Simulation summary

Calculations on interstitial F at the coincidence interface of B20 CoSi(001) with TiN(001) (most stable interstitial site, one solute atom per 0.77 nm², matched at 4:9 surface cells, rotated by 0°, TiN strained by -2.4% and -2.4%) with DFT-r2SCAN (remark: not checked against measurements; an idealized interface, with no sites tried inside the TiN; r2SCAN probably overstates its magnetism; may not be fully relaxed; the host has moments that may be an artifact; the interface was relaxed in a higher electronic state) yield a segregation energy from an interstitial site in bulk CoSi (negative if bound) of -4.61 eV.